Computed values

When Br1 I5 K1 Na2 Y1 (space group #1) is calculated with PET-OMat-S (machine-learned potential) (remark: without LO-TO splitting), the highest zone-center phonon frequency is 171 cm⁻¹.

We ran r2SCAN meta-GGA on Cd5 Hg1 S4 Se2 (space group #156) (remark: without LO-TO splitting) and found that its highest zone-center phonon frequency is 291 cm⁻¹.